First-principles data

Calculations on AsHNa4O5 (space group No. 62) with r²SCAN yield a vibrational free energy at 50 K of 80 meV/atom, a vibrational free energy at 100 K of 77 meV/atom, a vibrational free energy at 200 K of 66 meV/atom, a vibrational free energy at 298 K of 47 meV/atom, a vibrational free energy at 600 K of -49 meV/atom and a vibrational free energy at 1000 K of -230 meV/atom.